Computed values

Q: What does r²SCAN+rVV10 give for the 180° DW on (100) in o-ZrO<sub>2</sub> (Pca21) (tetragonal pattern kept, polar layers shifted by half a cell, +1% biaxial strain perpendicular to the polar axis)?
A: The d<sub>mean</sub>(Zr) inside a domain is 2.170 angstrom, the Zr mean bond length (domain wall) is 2.180 angstrom and the average Zr bond length at the saddle point of domain-wall motion is 2.166 angstrom.